Compound  Symmetry  System  Theory  Remark  Result  experimental value
zinc orthosilicate-II  -  -  MS0  -  theoretical band-gap energy 3.22 eV  Zn2SiO4 (willemite, R-3): band gap = 5.4 eV
Fe₂PtAlC  No. 123  in the Fe₂NiAlC lattice  HSE06  -  theoretical band-gap energy 0.00 eV  -
HfFe2Al  P4/mmm  P4/mmm order with 33% unlike pairs  PBEsol  doubtful  near-EF spin polarization -27.56 %  -
Sr₃Ge₂O₇  No. 139  -  r²SCAN  -  harmonic average of the effective mass of holes over crystal directions 1.446 m₀  -
Sr₃MnN₃  No. 63  -  r²SCAN  -  magnetic moment 0.00 μ_B/atom  -
Sr₂HfO₄  No. 139  15 GPa  r²SCAN  -  Voigt–Reuss–Hill shear modulus 92.34 GPa; Hill-averaged Young's modulus 240.0 GPa; elastic constant C11 409.5 GPa; elastic constant C12 82.85 GPa; elastic constant C13 112.4 GPa  -
Ni5Sn  R32  spins alternating (10-10) planes  AM05  -  magnetic moment 0.00 μ_B/atom  -
HfTi2O6  C2/m  -  SevenNet-l3i5 (machine-learned potential)  -  bulk elastic modulus 141 GPa  -
TiCrP₈  No. 5  -  MS-PBEl  -  density of electronic states g(E) within roughly 0.2 eV on either side of the Fermi level 0.342 states/eV per atom; near-EF spin polarization -48.70 %; largest local magnetic moment (spin contribution) 1.487 Bohr magnetons  -
Ni2Cu2Al3  I4mm  -1.2% biaxial strain in the (001) plane  r²SCAN  -  a 2.885 Å; c lattice constant 20.18 Å; ρ_calc 6.436 g/cm^3; ⟨dNN⟩ 2.473 Å; d_min(Al–first shell) 2.408 Å; largest Al–ligand distance in the first coordination shell 3.106 Å  -
CeNi  No. 63  +0.5% uniaxial strain parallel to [010]  r²SCAN  -  density of electronic states g(E) within roughly 0.2 eV on either side of the Fermi level 2.023 states/eV per atom; mean magnitude of the group velocity on the Fermi surface 1.635 10⁵ m/s  -
Sr2PtGe  R3m  -  TM  doubtful: the cell isn't fully relaxed  volume per atom 33.1 Å3/atom  -